First-principles data

Ti2PtNiCu2Al2 (P-4m2) by PBEsol => C44 106.0 GPa, Poisson's ratio (Hill) 0.356, aggregate compressional wave velocity V_P 5.466 km s⁻¹, transverse sound velocity v_t of the polycrystalline aggregate 2.582 km s⁻¹, Debye temperature (elastic) 363.8 K
zirconium molybdenum nitride ZrMoN (P4/nmm) by MACE-MPA-0 (machine-learned potential) => C44 88.69 GPa, Poisson's ratio (Hill) 0.308, aggregate compressional wave velocity V_P 7.180 km s⁻¹, transverse sound velocity v_t of the polycrystalline aggregate 3.783 km s⁻¹, Debye temperature (elastic) 527.1 K
Zr8In (I4/mmm) by PET-OMat-S (machine-learned potential) => C44 45.11 GPa, Poisson's ratio (Hill) 0.344, aggregate compressional wave velocity V_P 4.276 km s⁻¹, transverse sound velocity v_t of the polycrystalline aggregate 2.085 km s⁻¹, Debye temperature (elastic) 245.1 K
Sr-Pt-Au compound Sr2PtAu3 (R-3m) by MACE-MPA-0 (machine-learned potential) => C44 23.71 GPa, Poisson's ratio (Hill) 0.356, aggregate compressional wave velocity V_P 2.783 km s⁻¹, transverse sound velocity v_t of the polycrystalline aggregate 1.316 km s⁻¹, Debye temperature (elastic) 156.3 K
Hg3MgSe2Te2 (R3m) by PET-MAD-S 1.6 (machine-learned potential) => C44 11.21 GPa, Poisson's ratio (Hill) 0.358, aggregate compressional wave velocity V_P 2.961 km s⁻¹, transverse sound velocity v_t of the polycrystalline aggregate 1.391 km s⁻¹, Debye temperature (elastic) 147.1 K
SnPtS4 (P-3m1) by PET-OMat-S+D3(BJ) (machine-learned potential) => C44 20.01 GPa, Poisson's ratio (Hill) 0.229
scandium zirconium sulfide ScZrS (P4/nmm) by SevenNet-0 (machine-learned potential) => C44 21.25 GPa, Poisson's ratio (Hill) 0.362, aggregate compressional wave velocity V_P 5.323 km s⁻¹, transverse sound velocity v_t of the polycrystalline aggregate 2.474 km s⁻¹, Debye temperature (elastic) 306.6 K
tantalum vanadium carbide Ta2VC3 (P4/nmm) by PET-OMat-S (machine-learned potential) => C44 144.3 GPa, Poisson's ratio (Hill) 0.255, aggregate compressional wave velocity V_P 6.823 km s⁻¹, transverse sound velocity v_t of the polycrystalline aggregate 3.913 km s⁻¹, Debye temperature (elastic) 588.6 K
K2AuH (R-3m) by PET-MAD-S 1.6 (machine-learned potential) => C44 13.03 GPa, Poisson's ratio (Hill) 0.234, aggregate compressional wave velocity V_P 2.542 km s⁻¹, transverse sound velocity v_t of the polycrystalline aggregate 1.497 km s⁻¹, Debye temperature (elastic) 160.6 K
rubidium yttrium indium bromide RbYIn2Br6 (R3) by SevenNet-0 (machine-learned potential) => C44 3.87 GPa, Poisson's ratio (Hill) 0.405, aggregate compressional wave velocity V_P 2.044 km s⁻¹, transverse sound velocity v_t of the polycrystalline aggregate 0.816 km s⁻¹, Debye temperature (elastic) 79.53 K
MgLaSn (I4/mmm) by SevenNet-0 (machine-learned potential) => C44 13.16 GPa, Poisson's ratio (Hill) 0.346, aggregate compressional wave velocity V_P 3.607 km s⁻¹, transverse sound velocity v_t of the polycrystalline aggregate 1.751 km s⁻¹, Debye temperature (elastic) 190.5 K
Mn-Nb compound MnNb (Pm-3m) by LDA => C44 62.60 GPa, Poisson's ratio (Hill) 0.337, aggregate compressional wave velocity V_P 6.523 km s⁻¹, transverse sound velocity v_t of the polycrystalline aggregate 3.232 km s⁻¹, Debye temperature (elastic) 451.3 K
HfLi2 (P6/mmm) by PET-MAD-S 1.6 (machine-learned potential) => C44 27.74 GPa, Poisson's ratio (Hill) 0.287, aggregate compressional wave velocity V_P 3.840 km s⁻¹, transverse sound velocity v_t of the polycrystalline aggregate 2.100 km s⁻¹, Debye temperature (elastic) 263.2 K
La-Ca-Al compound La2CaAl (P4/mmm) by MACE-MPA-0 (machine-learned potential) => C44 16.47 GPa, Poisson's ratio (Hill) 0.306, aggregate compressional wave velocity V_P 3.326 km s⁻¹, transverse sound velocity v_t of the polycrystalline aggregate 1.758 km s⁻¹, Debye temperature (elastic) 180.1 K
lead mercury selenide Pb3HgSe4 (P4/mmm) by PET-OMat-S (machine-learned potential) => C44 12.94 GPa, Poisson's ratio (Hill) 0.303, aggregate compressional wave velocity V_P 3.008 km s⁻¹, transverse sound velocity v_t of the polycrystalline aggregate 1.599 km s⁻¹, Debye temperature (elastic) 173.7 K
Ti-Cu-Ag compound TiCuAg (I4mm) by PET-OMat-S (machine-learned potential) => C44 67.00 GPa, Poisson's ratio (Hill) 0.384
Fe3Ir (Pm-3n) by PBEsol => C44 62.90 GPa, maximum site-projected spin moment 2.417 μ_B, Poisson's ratio (Hill) 0.293, aggregate compressional wave velocity V_P 4.945 km s⁻¹, transverse sound velocity v_t of the polycrystalline aggregate 2.677 km s⁻¹, Debye temperature (elastic) 386.8 K
Sc6Sn2N (P-3m1) by MACE-MPA-0 (machine-learned potential) => C44 40.06 GPa, Poisson's ratio (Hill) 0.218, aggregate compressional wave velocity V_P 5.293 km s⁻¹, transverse sound velocity v_t of the polycrystalline aggregate 3.179 km s⁻¹, Debye temperature (elastic) 383.8 K
rubidium zinc antimonide Rb4ZnSb2 (R-3m) by PET-OMAD-S (machine-learned potential) => C44 4.59 GPa, Poisson's ratio (Hill) 0.264, aggregate compressional wave velocity V_P 2.518 km s⁻¹, transverse sound velocity v_t of the polycrystalline aggregate 1.426 km s⁻¹, Debye temperature (elastic) 132.0 K
LaIrCo2 (C2/m) by SevenNet-0 (machine-learned potential) => C44 14.02 GPa, Poisson's ratio (Hill) 0.392
Sc2SiTe (R3m) by PET-MAD-S 1.6 (machine-learned potential) => C44 48.88 GPa, Poisson's ratio (Hill) 0.246, aggregate compressional wave velocity V_P 5.044 km s⁻¹, transverse sound velocity v_t of the polycrystalline aggregate 2.926 km s⁻¹, Debye temperature (elastic) 339.2 K
Hf-Ag-Zn compound HfAg2Zn (Fm-3m) by HISS => C44 67.54 GPa, Poisson's ratio (Hill) 0.383
In2Ga2Sb3As (P3m1) by PET-MAD-S 1.6 (machine-learned potential) => C44 21.00 GPa, Poisson's ratio (Hill) 0.279, calculated Vickers hardness (empirical relation) 3.679 GPa, aggregate compressional wave velocity V_P 3.795 km s⁻¹, transverse sound velocity v_t of the polycrystalline aggregate 2.100 km s⁻¹, Debye temperature (elastic) 223.2 K
Zr-Pt-Pd-Al compound Zr2PtPdAl2 (P-6m2) by PET-OMAD-S (machine-learned potential) => C44 40.25 GPa, Poisson's ratio (Hill) 0.342, aggregate compressional wave velocity V_P 4.738 km s⁻¹, transverse sound velocity v_t of the polycrystalline aggregate 2.319 km s⁻¹, Debye temperature (elastic) 302.7 K
Ta6BSi2 (P-62m) by MACE-MPA-0 (machine-learned potential) => C44 135.5 GPa, Poisson's ratio (Hill) 0.273, aggregate compressional wave velocity V_P 4.976 km s⁻¹, transverse sound velocity v_t of the polycrystalline aggregate 2.780 km s⁻¹, Debye temperature (elastic) 373.3 K
CdHg2S2Se (R3m) by Stillinger-Weber (force field) => C44 23.92 GPa, Poisson's ratio (Hill) 0.313, aggregate compressional wave velocity V_P 3.734 km s⁻¹, transverse sound velocity v_t of the polycrystalline aggregate 1.950 km s⁻¹, Debye temperature (elastic) 219.4 K
Hg6S3Se2Te (R3m) by PET-OMat-S (machine-learned potential) => C44 12.84 GPa, Poisson's ratio (Hill) 0.343, aggregate compressional wave velocity V_P 2.891 km s⁻¹, transverse sound velocity v_t of the polycrystalline aggregate 1.413 km s⁻¹, Debye temperature (elastic) 152.3 K
Zr-Rh-Ga compound Zr3RhGa5 (P-62m) by PET-OMat-S (machine-learned potential) => C44 90.15 GPa, Poisson's ratio (Hill) 0.289, aggregate compressional wave velocity V_P 5.063 km s⁻¹, transverse sound velocity v_t of the polycrystalline aggregate 2.760 km s⁻¹, Debye temperature (elastic) 352.4 K
SrAgCuGe2 (I-4m2) by PET-OMAD-S (machine-learned potential) => C44 42.64 GPa, Poisson's ratio (Hill) 0.273, aggregate compressional wave velocity V_P 4.208 km s⁻¹, transverse sound velocity v_t of the polycrystalline aggregate 2.351 km s⁻¹, Debye temperature (elastic) 289.6 K
indium gallium arsenide InGa4As5 (I-4) by GFN1-xTB (tight binding) => C44 34.01 GPa, Poisson's ratio (Hill) 0.304, calculated Vickers hardness (empirical relation) 4.072 GPa, aggregate compressional wave velocity V_P 4.263 km s⁻¹, transverse sound velocity v_t of the polycrystalline aggregate 2.261 km s⁻¹, Debye temperature (elastic) 260.1 K
Sr-Ir compound Sr2Ir (Fm-3m) by PBEsol => C44 9.68 GPa, Poisson's ratio (Hill) 0.319, aggregate compressional wave velocity V_P 3.122 km s⁻¹, transverse sound velocity v_t of the polycrystalline aggregate 1.608 km s⁻¹, Debye temperature (elastic) 172.2 K
yttrium hafnium oxide Y2HfO3 (I4/mmm) by MACE-MPA-0 (machine-learned potential) => C44 40.66 GPa, Poisson's ratio (Hill) 0.373